First-principles data

We ran r²SCAN on the Fe4 Mo1(110) surface (space group I4/m) (4.5 Å film) (remark: doubtful) and found that its net magnetic moment is 2.12 μB per atom.

When an atomically thin sheet of Pt1 Se6 V2 (space group C2/m) (1 layer) is calculated with GGA-PBEsol, the net magnetic moment is 0.22 μB per atom.

We ran HSE on TiCr2MnO8 (space group Cm) and found that its net magnetic moment is 0.58 μB per atom.

When the B1 Co6 Sn2(111) surface (space group Fm-3m) (8.6 Å film) is calculated with GGA-PBEsol (remark: doubtful), the net magnetic moment is 0.46 μB per atom.

We ran SOGGA on the (101) surface of ScCr2Ga4 (space group I4/mmm) (11.8 Å film) (remark: doubtful) and found that its net magnetic moment is 0.28 μB per atom.

We ran r²SCAN on the Co3 Fe2 Mn1(110) surface (space group P4/mmm) (8.0 Å film) and found that its net magnetic moment is 2.43 μB per atom.

When the Co5 Mn6 Ni1(001) surface (space group Immm) (6.0 Å film) is calculated with BEEF-vdW, the net magnetic moment is 2.45 μB per atom.

When Ag1 Cr1 Sr1 Te3 (space group P2₁/m) is calculated with TASK, the net magnetic moment is 0.50 μB per atom.

When Co3 Ge4 Ni1 Zr4 (space group I-42m) is calculated with GGA-PBEsol, the net magnetic moment is 0.05 μB per atom.

We ran r²SCAN on the (11-20) surface of CeGa2 (space group P6/mmm) (4.2 Å film) and found that its net magnetic moment is 0.47 μB per atom.

When Fe4GaAl3 (space group Pmmm) is calculated with MS1 (remark: doubtful: the cells may be in different spin or electronic states, so their differences needn't come from the stated change), the net magnetic moment is 0.35 μB per atom.

We ran r2SCAN+rVV10 on the (001) surface of BaCrS2 (space group P4/nmm) (9.0 Å film) and found that its net magnetic moment is 1.00 μB per atom.

We ran GGA-PBEsol on the Cr1 H6 Rb3(110) surface (space group Fm-3m) (12.3 Å film) and found that its net magnetic moment is 0.30 μB per atom.

We ran DFT-LDA on the Ga1 Ru1 U1(10-10) surface (space group P-62m) (17.4 Å film) and found that its net magnetic moment is 0.46 μB per atom.

We ran GGA-PBEsol on the Co1 Ni3 Ru2(11-20) surface (space group P3m1) (7.8 Å film) and found that its net magnetic moment is 0.54 μB per atom.

We ran HISS on a (10-10) surface slab of Al1 As2 Zr6 (about 13 Å thick (on the ordered crystal's own axes), with Ti for the outermost Zr) and found that its net magnetic moment is 0.19 μB per atom.

When the (110) surface of HfZrRuCo (space group F-43m) (9.0 Å film) is calculated with r²SCAN, the net magnetic moment is 0.19 μB per atom.

We ran r²SCAN on O4 Pu1 Sr1 (space group R-3m) and found that its net magnetic moment is 0.33 μB per atom.

When Co1 Ge2 Sr1 (space group R-3m) is calculated with r²SCAN, the net magnetic moment is 0.24 μB per atom.

We ran r²SCAN on the (110) surface of Hf3TaFe4 (space group P4/mmm) (4.3 Å film) and found that its net magnetic moment is 0.50 μB per atom.

We ran DFT-LDA on an atomically thin sheet of Hf1 S6 V1 Zr1 (space group Cm) (1 layer) and found that its net magnetic moment is 0.11 μB per atom.

When Cr2 Ni5 Rh1 (space group I4/mmm) is calculated with GGA-PBEsol, the net magnetic moment is 0.44 μB per atom.

We ran GGA-PBEsol on the Co1 Ga1 Mn1 Ru1(110) surface (space group F-43m) (8.2 Å film) and found that its net magnetic moment is 0.69 μB per atom.

When the F8 Fe2 Mn1(101) surface (space group I-42m) (4.3 Å film) is calculated with HSE (remark: not the ground state), the net magnetic moment is 1.36 μB per atom.